At the r2SCAN+rVV10 level, Ac3SbSe3 in Pnma shows a total magnetic moment per atom of 0.0 μB/atom.
At the r2SCAN+D4 level, ordered BSe0.5S0.5 in #10 shows a total magnetic moment per atom of 0.0 μB/atom.
At the r²SCAN level, Cu2NiTi3 in #123 shows a total magnetic moment per atom of 0.6 μB/atom.
At the r²SCAN level, GeLi2Ru in #216 shows a total magnetic moment per atom of 0.0 μB/atom.
According to r2SCAN+rVV10, CoTaTe2 in P21/c has a total magnetic moment per atom of 0.0 μB/atom.
According to r²SCAN, O6Sb2W in #14 has a total magnetic moment per atom of 0.0 μB/atom.
At the r2SCAN+rVV10 level, AlBeGaTe4 in #82 shows a total magnetic moment per atom of 0.0 μB/atom.
According to r²SCAN, NbO4Tl in #13 has a total magnetic moment per atom of 0.0 μB/atom.
At the GGA-PBE level, tetragonal FeZr2 shows a total magnetic moment per atom of 0.0 μB/atom.
According to r²SCAN, BaLuPt in #129 has a total magnetic moment per atom of 0.0 μB/atom.
According to r2SCAN+rVV10, BaBi4Th in #63 has a total magnetic moment per atom of 0.0 μB/atom.
According to r²SCAN, Ba2CsNbO5 in #140 has a total magnetic moment per atom of 0.0 μB/atom.
At the r²SCAN level, CaCdPd in #62 shows a total magnetic moment per atom of 0.0 μB/atom.
At the vdW-DF3-opt2 level, GePbS2 in #11 shows a total magnetic moment per atom of 0.0 μB/atom.
According to r2SCAN+rVV10, B2 RhY in #221 has a total magnetic moment per atom of 0.0 μB/atom.
According to r²SCAN, Mg3O5Ti2 in #166 has a total magnetic moment per atom of 0.0 μB/atom.
At the HSE level, BeTe2Zn in #26 shows a total magnetic moment per atom of 0.0 μB/atom.
At the r²SCAN level, palladium triphosphide in #204 shows a total magnetic moment per atom of 0.0 μB/atom.
According to r2SCAN+U, CrO5V in #5 has a total magnetic moment per atom of 0.1 μB/atom.
At the r²SCAN level, Cu2LaNi2Th in #44 shows a total magnetic moment per atom of 0.0 μB/atom.
At the GGA-PBE level, Ba4Y3Pb4 in P-42m shows a total magnetic moment per atom of 0.1 μB/atom.
At the r²SCAN level, B2CPt2Sm in #139 (remark: 4f moments left out) shows a total magnetic moment per atom of 0.0 μB/atom.
According to r2SCAN+U, CeLa2NiO6 in #123 has a total magnetic moment per atom of 0.0 μB/atom.
At the GGA-PBE level, CsP2Rh2 in #139 shows a total magnetic moment per atom of 0.0 μB/atom.